gaseous Mg(SiH3)Cl | PBE0-D3(BJ) | Mg-Si bond length (central atom to ligand): 2.554 Å | Mg-Cl bond length (central atom to ligand): 2.190 Å | IAO partial charge of the central Mg atom: 1.35 e | QTAIM charge on the central Mg: 1.52 e
gaseous Mg(SiH3)2⁺, doublet, cation of: bis(silyl)magnesium | ωB97X-D3(BJ) | centre-to-ligand Mg–Si distance: 2.677 Å | angle Si-Mg-Si: 180 degrees